- PdNiAuIn2 (P3m1), (11-20) surface, 8.7 Å film: vdW-DF-C09 (remark: doubtful: it includes the strain energy of another functional's geometry) γ$_{surf}$ 1.35 J/m2
- cubic LiCaCoH$_{6}$ (F$\bar{4}$3m), (110) facet, t$_{film}$ = 7.1 Å: HSE06 γ$_{surf}$ 0.59 J/m2
- Ti4C2SbP (P-6m2), (11-20) surface, 6.3 Å film: PET-MAD-S 1.6 (machine-learned potential) γ$_{surf}$ 2.26 J/m2
- monoclinic MgAg$_{8}$Sn$_{2}$ (C2/m), (110) facet, t$_{film}$ = 7.9 Å: PET-OMat-S (machine-learned potential) γ$_{surf}$ 0.80 J/m2
- monoclinic Ca$_{2}$Cu$_{2}$Sn (C2/c), (010) facet, t$_{film}$ = 11.2 Å: HSE06 (remark: doubtful: it includes the strain energy of another functional's geometry) γ$_{surf}$ 0.80 J/m2
- hexagonal barium bromide, (10$\bar{1}$0) facet, t$_{film}$ = 14.6 Å: vdW-DF-cx (remark: doubtful: it includes the strain energy of another functional's geometry) γ$_{surf}$ 0.38 J/m2
- hexagonal LaMn$_{6}$Sn$_{4}$Ge$_{2}$ (P6/mmm), (10$\bar{1}$1) facet, t$_{film}$ = 8.1 Å: LDA (remark: doubtful: it includes the strain energy of another functional's geometry) γ$_{surf}$ 1.48 J/m2
- CaAs (P-62m), (10-10) surface, 11.3 Å film: LDA (remark: doubtful: it includes the strain energy of another functional's geometry) γ$_{surf}$ 0.99 J/m2
- post-perovskite MgGeO3 (Cmcm), (110) surface, 5.4 Å film: r2SCAN γ$_{surf}$ 1.35 J/m2
- orthorhombic Sr$_{2}$AgGa (Amm2), (010) facet, t$_{film}$ = 4.5 Å: BLYP (remark: doubtful: it includes the strain energy of another functional's geometry) γ$_{surf}$ 0.55 J/m2
- tetragonal La$_{5}$In$_{3}$ (I4/mcm), (100) facet, t$_{film}$ = 12.7 Å: vdW-DF-C09 (remark: doubtful: it includes the strain energy of another functional's geometry) γ$_{surf}$ 1.19 J/m2
- monoclinic Fe$_{3}$Co$_{2}$Ni$_{7}$ (C2), (001) facet, t$_{film}$ = 18.1 Å: PBEsol γ$_{surf}$ 2.53 J/m2
- K2GeF6 (Fm-3m), (111) surface, 14.2 Å film: LDA (remark: doubtful: it includes the strain energy of another functional's geometry) γ$_{surf}$ 0.20 J/m2
- trigonal MgLa$_{3}$Al$_{2}$ (P$\bar{3}$m1), (10$\bar{1}$0) facet, t$_{film}$ = 9.3 Å: SOGGA (remark: doubtful: it includes the strain energy of another functional's geometry) γ$_{surf}$ 1.06 J/m2
- monoclinic Ag$_{4}$Al$_{7}$ (C2/m), (001) facet, t$_{film}$ = 13.1 Å: HSE06 (remark: doubtful: it includes the strain energy of another functional's geometry) γ$_{surf}$ 1.04 J/m2
- tetragonal ThCuPO (P4/nmm), (100) facet, t$_{film}$ = 11.6 Å: HSE06 (remark: doubtful: it includes the strain energy of another functional's geometry) γ$_{surf}$ 1.51 J/m2
- orthorhombic NbPtSi (Pnma), (010) facet, t$_{film}$ = 7.6 Å: PET-OMAD-S (machine-learned potential) γ$_{surf}$ 2.40 J/m2
- monoclinic Ni$_{2}$AlP (P2$_{1}$/c), (010) facet, t$_{film}$ = 8.2 Å: r2SCAN γ$_{surf}$ 1.54 J/m2
- hexagonal Sr$_{2}$PdCuAs$_{2}$ (P$\bar{6}$m2), (11$\bar{2}$0) facet, t$_{film}$ = 8.4 Å: LDA (remark: doubtful: it includes the strain energy of another functional's geometry) γ$_{surf}$ 1.11 J/m2
- tetragonal Y$_{5}$SiSe$_{4}$ (I4/m), (100) facet, t$_{film}$ = 18.1 Å: PBEsol γ$_{surf}$ 1.00 J/m2
- orthorhombic MgCd$_{2}$STe$_{2}$ (Imm2), (010) facet, t$_{film}$ = 19.9 Å: PBEsol γ$_{surf}$ 0.27 J/m2
- trigonal KNaTeBr$_{6}$ (P312), (11$\bar{2}$0) facet, t$_{film}$ = 14.7 Å: r2SCAN γ$_{surf}$ 0.23 J/m2
- orthorhombic TiNb$_{2}$Ru$_{6}$Al$_{3}$ (Immm), (001) facet, t$_{film}$ = 19.4 Å: HSE06 (remark: doubtful: it includes the strain energy of another functional's geometry) γ$_{surf}$ 2.83 J/m2
- tetragonal Rh$_{2}$PtIn (I4/mmm), (100) facet, t$_{film}$ = 6.0 Å: PET-OMAD-S (machine-learned potential) γ$_{surf}$ 1.78 J/m2